DFT results

We ran r2SCAN on CsTe2O6 (Fd-3m) (r2SCAN structure) (remark: its Fermi surface is small, so slight doping could change this greatly) and found that its ρ₀λ figure of merit in the constant-mean-free-path approximation is 156 ×10⁻¹⁶ Ω m².
We ran r2SCAN+rVV10//rev-vdW-DF2 on MoOCl3 adsorbed on Mo(321) (remark: the same calculation in rev-vdW-DF2 missed its lab check on binding energies; some starts fell apart, so it may be short-lived) and found that its Gibbs free energy change on adsorption (harmonic) at 200 °C and 10 Pa is -5.43 eV, its Gibbs free energy change on adsorption (harmonic) at 300 °C and 10 Pa is -5.12 eV and its Gibbs free energy change on adsorption (harmonic) at 400 °C and 10 Pa is -4.82 eV.
When the aqueous [TeCl5]⁻ ion (distorted square-pyramidal geometry, singlet state) is calculated with B3LYP-D4/C-PCM with no outer waters, the shortest Te–Cl bond length is 2.388 Å and the longest bonded Te–Cl distance is 2.561 Å.
We ran LAK on r2SCAN geometries on a Ga atom (bonded to 4 O at 1.80 to 1.90 Å) (the lower in coupling of 2 such) in InGaZnO4 (amorphous, low density, 5.53 g/cm³) (undefected host, quenched structure no. 1) (remark: such values missed their lab check; a learned potential made the glass) and found that its nuclear quadrupole coupling constant C_Q of ⁷¹Ga is -22.6 MHz.
We ran LDA on Ba-doped antipolar orthorhombic Pbca HfO2 with 3.12% Ba on the cation sites and 1.56% charge-compensating O vacancies on the O sites (Hf31BaO63 SQS supercell, one configuration, matched to the polar phase's (111) plane at +1% biaxial strain, own lowest-energy orientation) (remark: not checked against measurements) and found that its computed electronic band gap (counting any defect levels) is 4.06 eV.
When the etch step (*Si)2(*SiH)SiH + H2O2(g) → (*Si)2SiH(OH) + *SiH(OH) (H2O2 breaking the Si-Si dimer bond) on Si(100) 2×1 with both atoms of every dimer bearing one H (1.18 nm² slab cell) is calculated with r2SCAN+rVV10 (remark: not checked against measurements; other bonds change too), the reaction energy from the separated reactants to the product is -5.04 eV.
We ran HSE06 on a Ta-on-Si substitution (TaSi) in Si2ON2 (Cmc21) (remark: this method missed its lab check on levels) and found that its emission bandwidth at 300 K for hole capture by a center of charge 0 is 0.74 eV.
When gaseous SiMe4 (name: tetramethylsilane) is calculated with binary-encounter-Bethe (BEB) theory on Hartree-Fock orbitals with an ωB97M-V threshold (remark: not checked against measurements), the total cross section for ionization by electron impact at 12 eV is 0.621 Å², the total cross section for ionization by electron impact at 15 eV is 1.90 Å², the total cross section for ionization by electron impact at 20 eV is 5.66 Å², the total cross section for ionization by electron impact at 30 eV is 10.8 Å², the total cross section for ionization by electron impact at 50 eV is 14.9 Å² and the total cross section for ionization by electron impact at 70 eV is 15.5 Å².
We ran CCSD(T)//PBE0-D3(BJ) on the gas-phase reaction [Sr(OH)2]2 → 2 Sr(OH)2 (remark: not checked against measurements) and found that its Δ_dissH(298 K) is 265.1 kJ/mol.
We ran r2SCAN on a vanadium substitutional in cubic diamond (C) (most favourable atomic arrangement for each defect charge) and found that its (0/−) thermodynamic transition level above the valence band edge is 2.51 eV, its pressure dependence of the (0/-1) level above EV, d(ET − EV)/dP is 3 meV/GPa and its ∂(E_CBM − ε(0/-1))/∂P is 2 meV/GPa.
We ran DD-RSH-CAM on a F-on-O substitution (FO) in bixbyite In2O3 (Ia-3) (remark: a further charge may be stable; this method missed its lab check) and found that its highest stable charge state is 1 e and its lowest stable charge state is 0.00 e.
We ran rev-vdW-DF2 with HSE06 band edges on a N interstitial defect (N_i) in C-type Y2O3 (each chemical potential set to the energy per atom of the pure element) (remark: a lower state may be missing; not checked against measurements) and found that its formation energy with the Fermi level at midgap is 3.59 eV and its preferred defect charge q with the electron chemical potential at mid-gap is -1 e.
We ran r2SCAN-D4/SMD//B3LYP-D4 with no outer waters and a literature proton hydration energy on the protolytic equilibrium [Si(C6H5O2)2(OH)2] ⇌ H⁺ + [Si(C6H4O2)2(OH)]⁻ + H2O in aqueous medium (ligand, in any protonation state: catecholate) (remark: the same calculation in ωB97M-V/SMD missed its lab check; the method's mean absolute error on like measurements is 4.0 log units) and found that its ionisation constant pKa at 25 °C is -2.9.
We ran ωB97X-D3(BJ) on gaseous GaH2(NMe2) (name: (dimethylamido)dihydridogallium) and found that its charge on the Ga atom from Hirshfeld population analysis (HPA) is 0.42 e, its net Hirshfeld charge on each monatomic H ligand of the central Ga is -0.12 e and its Hirshfeld (stockholder) charge on the dimethylamido moiety is -0.17 e.
We ran LDA on wurtzite AlN with Mg on 8.33% of the cation sites and Zr on 8.33% of the cation sites ((0001) film at +3% biaxial strain, one quasi-random Al40Mg4Zr4N48 cell) (remark: the same calculation in r2SCAN+rVV10 missed its lab check) and found that its ε∞ perpendicular to c is 4.97 and its electronic contribution-only relative permittivity ε∞,33, 3 ∥ c is 5.26.
We ran rev-vdW-DF2//r2SCAN+rVV10 on the reaction Hf(OtBu)4 → Hf(OtBu)3* + OtBu* (Hf(OtBu)4 = tetrakis(tert-butoxo)hafnium) at a full inhibitor layer of 3-hexyne (bound by hexyne → C6H9* + ½ H2; 3.4 per nm²), less one molecule per cell, on bare tungsten(110) (in-plane cell area 1.48 nm²) (remark: not checked against measurements; its electronic state is in doubt) and found that its ΔE‡ (from the adsorbed state) is 2.84 eV.
We ran HSE06 on r2SCAN geometries on an In atom (bonded to 5 O at 2.03 to 2.41 Å) in amorphous In-Ga-Zn oxide (In:Ga:Zn = 4:1:1) (defect-free, quenched sample 3) (remark: such values missed their lab check, which had only other elements; a learned potential made the glass) and found that its nuclear quadrupole interaction constant C_Q(¹¹⁵In) is -344 MHz.
When the gas-phase silylation Pt(acac)2 + SiH4 → Pt(SiH3)(acac) + Hacac (Hacac: acetylacetone (enol), acac: acetylacetonate) is calculated with ωB97X-D3(BJ) (remark: a species has a lower, rearranged form), the entropy of reaction at 298 K and 1 bar is 84.1 J/(mol K) and the zero-point vibrational energy contribution to the heat of reaction is -0.6 kJ/mol.
We ran rev-vdW-DF2 on an adsorbed O adatom on a free-standing pentagonal PdSe2 sheet one layer thick (remark: not checked against measurements) and found that its E_form (neutral, from O2 gas) is -0.44 eV.
When the reaction CH3(g) + H* → CH4(g) (abstraction by a radical) at a surface Si atom at a step's edge on stepped H-terminated 4H-SiC(000-1) surface with bilayer-high steps (in-plane supercell area 2.62 nm²) is calculated with ωB97M-V//r2SCAN+rVV10 with a CCSD(T) cluster correction (remark: not checked against measurements), the energy of adsorption before reaction, with negative values for bound states is -0.14 eV, the reaction energy after desorption of the gaseous product, relative to the separated reactants is -0.73 eV, the energy change from separated reactants to products still adsorbed on the surface is -0.90 eV and the E_des of the gaseous product is 0.17 eV.
When an O atom (bonded to 4 In; 2.63 Å from the defect) at an O vacancy holding two H (charge 0; as two H on metals; the missing O was bonded to 4 In; nearest metals In at 2.1 Å, In at 2.2 Å, In at 2.3 Å, In at 2.3 Å and In at 3.4 Å) in amorphous oxide with a metal composition of In:Ga:Zn = 10:1:1 is calculated with LAK on r2SCAN geometries (remark: such values missed their lab check; a learned potential made the glass), the oxygen-17 quadrupolar coupling C_Q is -0.97 MHz.
When an isolated neutral He–Co atom pair (energies in the center-of-mass system, collision at zero impact parameter, lowest state found) is calculated with scalar-relativistic Hartree-Fock (remark: not checked against measurements), the minimum interatomic separation R_min in a collision at 1000 eV is 0.2206 Å and the minimum interatomic separation R_min in a collision at 3000 eV is 0.1199 Å.
We ran r2SCAN-D4//ωB97X-D3(BJ) on gaseous AlF2I (name: difluoroiodoaluminium) (remark: this method's mean absolute error is over its lab check's limit) and found that its VIE is 10.54 eV.
We ran CCSD(T)//PBE0-D3(BJ) on the gas-phase reaction InMe2(dmp) + H2O → InMe2(OH) + NMe2Pr (dmp: 3-dimethylaminopropyl) (remark: not checked against measurements; the barrier from the reactants' complex may be much higher) and found that its ΔH^‡ at 298 K for one step, referenced to isolated reactants is 79.5 kJ/mol.
When the InHI⁻ + I dissociation channel of electron attachment to an isolated InHI2 molecule is calculated with PBE0-D3(BJ)//ωB97X-D3(BJ) (remark: not checked against measurements), the thermochemical reaction threshold ΔE(0 K) is 0.55 eV.
We ran r2SCAN-D4//ωB97X-D3(BJ) on the gas-phase dissociative ionization e⁻ + PCl2(NEtMe) → PCl2 + NEtMe⁺ (rearranged) + 2 e⁻ (remark: not checked against measurements) and found that its thermochemical reaction threshold ΔE(0 K) is 8.14 eV.
We ran r2SCAN on r2SCAN+rVV10 geometries on a surface Si atom (bonded to 4 Ni and Si, and to F of the adsorbate; 0.2 Å above the adsorbate-free surface's top heavy atom) beside reacted SiF2 (split into FSi (on Ni and Si) and F (on Si)) on clean (010)-oriented NiSi surface (Pnma convention, b shorter than a and c) (areal coverage of 0.89 per square nanometer) (remark: the thin slab distorts; the surface is metastable, as it has a lower form; other products may be lower) and found that its Si Bader charge (ground state) is 1.15 e and its Bader charge on Si in the core-hole state, including the charge of the hole is 0.47 e.
When MoO2Cl adsorbed on the (110) facet of Mo5Si3 with Si as the terminating layer is calculated with RPBE//rev-vdW-DF2 (remark: the same calculation in rev-vdW-DF2 missed its lab check on binding energies), the Gibbs free energy change on adsorption (harmonic) at 200 °C and 10 Pa is -0.91 eV, the Gibbs free energy change on adsorption (harmonic) at 300 °C and 10 Pa is -0.60 eV and the Gibbs free energy change on adsorption (harmonic) at 400 °C and 10 Pa is -0.29 eV.
We ran r2SCAN on the Σ33 (441)[1-10] symmetric tilt grain boundary in bcc Ta (remark: may depend on the cell's size) and found that its nearest-neighbor Ta-Ta distance (shortest) is 2.62 Å.
We ran B2GP-PLYP-D3(BJ)//ωB97X-D3(BJ) on the gas-phase dissociative ionization e⁻ + HfCl(NMe2) → Hf(NMe2) + Cl⁺ + 2 e⁻ (remark: not checked against measurements; the spin-orbit correction may lower a closed shell slightly too much) and found that its thermochemical reaction threshold ΔE(0 K) is 18.18 eV.
When the surface reaction AlBr(ads) → Al(ads) + Br(ads) on Al/Sc-terminated Al3Sc(111) is calculated with RPBE//rev-vdW-DF2 (remark: this method puts whole depositions too far uphill), the reaction energy with each species adsorbed separately is 0.17 eV.
We ran r2SCAN+rVV10 on w-GaN:Lu with Lu at 16.7% of cation sites ((0001) layer, 0% biaxial strain, one quasi-random Ga40Lu8N48 structure, lowest polarization-inversion path found with no constraint on the path, 48 formula units) and found that its transition-state cell volume normalised by the number of cation sites is 24.45 Å³, its c/a ratio at the transition state is 1.622 and its computed electronic band gap (at the transition state) is 2.19 eV.